Computed values

cinnabar-type HgSe in P3221, electrons | HSE06 with spin–orbit coupling | (PF/τ)_max (300 K) 3.6 ×10¹⁰ W/(m K² s) | (PF/τ)_max (600 K) 14 ×10¹⁰ W/(m K² s) | (PF/τ)_max (900 K) 30 ×10¹⁰ W/(m K² s)
Mg6CdZnO8 in P4/mmm, at 300 K | r2SCAN meta-GGA | phonon frequency below which 50% of the heat is carried 65 cm^-1 | phonon frequency below which 90% of the heat is carried 277 cm^-1
GaAlSe2 in I4/mcm | r2SCAN meta-GGA (remark: has imaginary modes) | electronic part of the relative permittivity (ε_el) 9.21 | optical index n 3.03 | refractive index anisotropy (Δn) 0.084 | optical reflectivity at photon energies below E_g 0.254 | electronic part of the polarisability (α_el) 16.7 Å³ per formula unit | frequency of the highest polar LO mode 376 cm^-1
BiCoTeO6 in P-31c | r²SCAN+U | rms thermal displacement of Bi atoms parallel to c at 298 K 0.074 angstrom | rms displacement of Bi perpendicular to c at 298 K 0.076 angstrom | rms thermal displacement of Co atoms parallel to c at 298 K 0.067 angstrom | rms displacement of Co perpendicular to c at 298 K 0.054 angstrom | rms thermal displacement of Te atoms parallel to c at 298 K 0.064 angstrom | rms displacement of Te perpendicular to c at 298 K 0.053 angstrom
ScInS2 in R-3m, holes | r²SCAN with spin–orbit coupling (remark: The undoped crystal's own electrons and holes change the coefficient by 10 μV/K or more up to 10¹⁸ per cm³ at 600 K and up to 10¹⁹ at 900 K, and the second set's often at heavier doping and lower temperature too. Those values hang on the gap, and on giving electrons and holes the same relaxation time. r2SCAN usually makes a gap too narrow. HSE06 gives these bands a gap of 0.82 eV) | 600 K Seebeck coefficient when doped to 1e+18 carriers per cubic centimeter 450 μV/K | 600 K Seebeck coefficient when doped to 1e+19 carriers per cubic centimeter 272 μV/K | 600 K Seebeck coefficient when doped to 1e+20 carriers per cubic centimeter 106 μV/K
ZrCuSiAs in P4/nmm, electrons | r²SCAN with spin–orbit coupling (remark: The undoped crystal's own electrons and holes change the coefficient by 10 μV/K or more up to 10²¹ per cm³ at 300 K, up to 10²¹ at 600 K and up to 10²¹ at 900 K, and the second set's often at heavier doping and lower temperature too. Those values hang on the overlap, and on giving electrons and holes the same relaxation time. r2SCAN can close a real gap. HSE06 gives these bands no gap) | 900 K Seebeck coefficient when doped to 1e+18 carriers per cubic centimeter -18 μV/K | 900 K Seebeck coefficient when doped to 1e+19 carriers per cubic centimeter -18 μV/K | 900 K Seebeck coefficient when doped to 1e+20 carriers per cubic centimeter -17 μV/K | 900 K Seebeck coefficient when doped to 1e+21 carriers per cubic centimeter -14 μV/K
Ge(SO4)2 in C2/c, holes | r²SCAN with spin–orbit coupling (remark: The holes are so heavy that they may hop rather than move in bands, which the calculation assumes) | (PF/τ)_max (300 K) 7.6 ×10¹⁰ W/(m K² s) | (PF/τ)_max (600 K) 8.9 ×10¹⁰ W/(m K² s) | (PF/τ)_max (900 K) 9.0 ×10¹⁰ W/(m K² s)
La2Zn6Ge3 in P-62m | r2SCAN meta-GGA | average linear thermal expansivity at room temperature 16.6 ppm/°C | full-QHA average linear expansion coefficient α at room temperature 18.3 ppm/°C | thermal expansivity due to electrons 0.1 ppm/°C | average Gruneisen parameter at room temperature 1.92 | thermal pressure coefficient γ_V at room temperature 4.0 MPa/K | volumetric expansion from zero-point vibrations relative to the static lattice 0.47 % of volume
Ba2SnTe3 in C2/c | r²SCAN+rVV10 and r²SCAN | strongest IR peak position 115 cm^-1 | maximum IR mode intensity 236 km/mol | total infrared absorption intensity 1192 km/mol | frequency of the highest polar LO mode 146 cm^-1
Sn2(PO4)Cl in Ama2 | r2SCAN meta-GGA | NLO coefficient d_powder 1.14 pm/V | maximum second-order NLO coefficient d for co-polarized fundamental and SH waves 1.65 pm/V | Miller coefficient 0.038 pm/V
Na2BSO4F3 in P-1, calculated at 300 K | r2SCAN meta-GGA | lattice thermal conductivity κ_L in the a direction 0.92 W m-1 K-1 | phonon thermal conductivity along b 1.2 W m-1 K-1 | κ_lat (c axis) 1.2 W m-1 K-1
Ba3Fe2Ge4O14 in C2 | r²SCAN+U and HSE06 | electronic part of the relative permittivity (ε_el) 3.47 | ionic dielectric constant 9.49 | optical index n 1.86 | refractive index anisotropy (Δn) 0.082 | optical reflectivity at photon energies below E_g 0.091 | electronic part of the polarisability (α_el) 36.0 Å³ per formula unit
ScPSe2S2 in P-1 | r²SCAN and r²SCAN+rVV10 | electronic part of the relative permittivity (ε_el) 6.14 | ionic dielectric constant 3.09 | optical index n 2.48 | refractive index anisotropy (Δn) 0.530 | optical reflectivity at photon energies below E_g 0.181 | electronic part of the polarisability (α_el) 21.7 Å³ per formula unit
LaNiB3O7 in Cmme | r²SCAN+U | distance to the convex hull 0.0 meV per atom | crystallographic density D_x 5.19 g/cm³
MgV4O9 in P4/n | r²SCAN+U | V–O nearest-neighbor distance 1.61 angstrom | Mg–O nearest-neighbor distance 2.27 angstrom
NaBaBi in P-62m | r²SCAN with spin–orbit coupling (remark: The undoped crystal's own electrons and holes change the coefficient by 10 μV/K or more up to 10¹⁸ per cm³ at 600 K and up to 10¹⁹ at 900 K, and the second set's often at heavier doping and lower temperature too. Those values, of which some even have their sign reversed, hang on the gap, and on giving electrons and holes the same relaxation time. r2SCAN usually makes a gap too narrow. HSE06 gives these bands a gap of 0.47 eV) | intrinsic S at room temperature -409 μV/K | intrinsic S at 600 K -262 μV/K | intrinsic S at 900 K -212 μV/K